Computed values

LAK on r2SCAN geometries run on In-Ga-Zn oxide (amorphous, 1:3:2 metal atomic ratio), Zn atom (bonded to 4 O; 3.55 Å from the defect) at an O vacancy holding two H (charge +2; as one H on metal and a hydroxyl; the missing O was bonded to 2 Ga and 1 Zn; nearest metals Ga at 1.9 Å, Ga at 2.0 Å, Zn at 2.9 Å, Ga at 3.3 Å and Ga at 3.3 Å) (remark: such values missed their lab check; a learned potential made the glass) finished: quadrupole coupling C_Q of ⁶⁷Zn = -34.3 MHz
LAK on r2SCAN geometries run on In-Ga-Zn oxide (amorphous, 2:1:1 metal atomic ratio), Zn atom (bonded to 4 O; 3.53 Å from the defect) at an O vacancy holding one H (charge +1; as H on metal; the missing O was bonded to 1 In, 1 Ga and 1 Zn; nearest metals Ga at 1.8 Å, In at 2.3 Å, Zn at 2.6 Å, Ga at 3.3 Å and Zn at 3.5 Å) (remark: such values missed their lab check; a learned potential made the glass) finished: quadrupole coupling C_Q of ⁶⁷Zn = -37.8 MHz
DFT-r2SCAN run on In-Ga-Zn oxide (amorphous, 5:1:6 metal atomic ratio), Zn atom (bonded to 4 O; 3.26 Å from the defect) at interstitial H (charge -1; as a hydroxyl; nearest metals Zn at 2.4 Å, Zn at 2.5 Å, In at 2.7 Å, Zn at 2.9 Å and Zn at 3.3 Å) (remark: such values missed their lab check; a learned potential made the glass; it may ionize in a larger cell; metals trap two of the electrons, and in HSE06 such forms are almost never as stable as charge +1) finished: quadrupole coupling C_Q of ⁶⁷Zn = -23.0 MHz, field-gradient asymmetry η = 0.30
LAK on r2SCAN geometries run on amorphous InGaZnO4, Zn atom (neighbours O at 1.97, 2.05 and 2.18 Å; H at 1.72 and 1.77 Å; nearest metal Zn at 2.69 Å; 1.7 Å from the defect) at an O vacancy holding two H (charge 0; as two H on metals; the missing O was bonded to 1 Ga and 3 Zn; nearest metals Zn at 1.7 Å, Zn at 1.9 Å, Zn at 2.5 Å, Ga at 3.1 Å and In at 3.4 Å) (remark: such values missed their lab check; a learned potential made the glass; the sign means little, as η is near 1) finished: quadrupole coupling C_Q of ⁶⁷Zn = -11.3 MHz, field-gradient asymmetry η = 0.98